Compound; Case; Method; Remark; Result
HCl adsorbed on GaN(10-10), with one F on each top Ga and one H on each top N; coverage 1.01 per nm², intact; r2SCAN+rVV10; at best metastable, as a reacted form is lower in r2SCAN+rVV10; "d_min(H···Cl) for N-H···Cl hydrogen bonds donated by the surface 2.56 Å; largest change in chlorine-hydrogen bond length on adsorption 0.014 Å"
HCl adsorbed on a free monolayer of MoS2; coverage 0.72 per nm², intact; r2SCAN+rVV10; -; "smallest H-acceptor separation among adsorbate-donated Cl-H···S hydrogen bonds 2.45 Å; largest change in chlorine-hydrogen bond length on adsorption 0.010 Å"
Fe(CO)₅ bound to hydroxylated α-Al₂O₃(0001), areal density of bridging OH 15.3/nm²; coverage 0.73 per nm², intact; r2SCAN+rVV10; -; O-H(surf)···O hydrogen bond length (shortest, H···O) 2.23 Å
HNEt2 adsorbed on α-quartz SiO2(0001) with 9.7 geminal silanols per nm²; coverage 0.70 per nm², intact; r2SCAN+rVV10; at best metastable, as a reacted form is lower in r2SCAN+rVV10; "d_min(H···N) for O-H···N hydrogen bonds donated by the surface 1.48 Å; largest change in carbon-nitrogen bond length on adsorption 0.022 Å; largest change in carbon-hydrogen bond length on adsorption -0.012 Å"
SiMe2(NMe2)2 adsorbed on amorphous Si3N4 with 4.3 NH2 and 4.3 NH per nm²; coverage 0.86 per nm², intact; r2SCAN+rVV10; "one small patch, and a learned potential made the glass; the surface is metastable, as it has a lower form"; "N-H(surf)···N hydrogen bond length (shortest, H···N) 2.31 Å; largest change in silicon-nitrogen bond length on adsorption 0.037 Å; largest change in carbon-nitrogen bond length on adsorption 0.016 Å; largest change in carbon-hydrogen bond length on adsorption 0.012 Å"
tBuCOOH adsorbed on TiN(111), with a full layer of O in the places of the next N, and H on one O in three; coverage 1.08 per nm², intact; r2SCAN+rVV10; an idealized termination; "closest H···O hydrogen-bonding contact from adsorbate O-H to the acceptor O 1.64 Å; largest change in oxygen-hydrogen bond length on adsorption 0.036 Å; largest change in carbon-oxygen bond length on adsorption -0.030 Å; largest Δd(C-C) on adsorption 0.013 Å"
HBr on a suspended single layer of WS₂; coverage 0.72 per nm², intact; r2SCAN+rVV10; -; "smallest H-acceptor separation among adsorbate-donated Br-H···S hydrogen bonds 2.48 Å; largest change in bromine-hydrogen bond length on adsorption 0.010 Å"
MeOH adsorbed on Si0.5Ge0.5(100)-(2×1), with one Cl on each dimer atom; coverage 0.82 per nm², intact; r2SCAN+rVV10; one random arrangement of the alloy; "smallest H-acceptor separation among adsorbate-donated O-H···Cl hydrogen bonds 2.37 Å; largest change in carbon-oxygen bond length on adsorption 0.013 Å; largest change in carbon-hydrogen bond length on adsorption -0.010 Å; largest change in oxygen-hydrogen bond length on adsorption 0.005 Å"
HF adsorbed on the clean α-MoO₃(010) surface; coverage 0.77 per nm², intact; r2SCAN+rVV10; -; "smallest H-acceptor separation among adsorbate-donated F-H···O hydrogen bonds 1.89 Å; largest change in fluorine-hydrogen bond length on adsorption 0.010 Å"
EtSH adsorbed on chlorinated monoclinic HfO2(-111), with 2.3 terminal Cl and 6.9 bridging Cl per nm²; coverage 0.76 per nm², intact; r2SCAN+rVV10; -; smallest H-acceptor separation among adsorbate-donated S-H···Cl hydrogen bonds 2.58 Å
SiMe3(NMe2) adsorbed on Si(100)-(2×1), with one OH and one H on each dimer, and every OH on the same side of the row; coverage 0.85 per nm², intact; r2SCAN+rVV10; -; "d_min(H···N) for O-H···N hydrogen bonds donated by the surface 1.60 Å; largest change in silicon-nitrogen bond length on adsorption 0.039 Å; largest change in silicon-carbon bond length on adsorption -0.019 Å; largest change in carbon-nitrogen bond length on adsorption 0.016 Å"
H₂S adsorbate on a hydroxylated TiO₂(001) anatase surface with a terminal OH coverage of 4.7 per nm²; coverage 0.78 per nm², intact; r2SCAN+rVV10; the real surface's reconstruction is left out; "d_min(H···S) for O-H···S hydrogen bonds donated by the surface 2.21 Å; largest change in sulfur-hydrogen bond length on adsorption 0.007 Å"